| Compound | Case | Functional | Remark | Surface stress along the 5.81 Å cell edge (tensile positive) [N/m] | Surface stress in the in-plane direction orthogonal to the 5.81 Å edge of the surface cell (positive values tensile) [N/m] | Absolute shear surface stress along the 5.81 Å lattice vector [N/m] |
|---|---|---|---|---|---|---|
| (100)-cut slab of θ-Al2O3 (C2/m) with 6 cationic layers and vacuum on both sides | indexed on a 11.8 × 2.9 × 5.6 Å cell, 2×1 cell, with 1 × (O replaced by 2 F) on each face per 33 Å² cell | r2SCAN+rVV10 | not checked against measurements | -0.40 | 0.45 | 0.00 |